{"compound": "Lu2Cu2In", "space_group": "#127", "system": "(100)-oriented surface, t_film = 7.2 Å", "method": "PBEsol", "remark": "doubtful", "electronic DOS in a window of about ±0.2 eV centered on the Fermi energy [states/eV per atom]": 0.824}